{"compound": "[VO(C6H5O7)(H2O)2]⁻ in aqueous solution", "system": "distorted octahedral, doublet, ligand bound by 1 alcohol O and 2 carboxyl O, protonated at carboxyl O; ligand, in any protonation state: citrate", "method": "ωB97M-V/SMD//B3LYP-D4 with no outer waters", "Wiberg bond order, V to the alcoholic O of the ligand": 0.57, "lowest V–O(carboxyl) Wiberg bond index": 0.23, "highest WBI among the bonds from V to the ligand's carboxyl O atoms": 0.45, "WBI(V–O_oxo)": 1.98, "Wiberg bond index between vanadium and the aqua ligand": 0.27}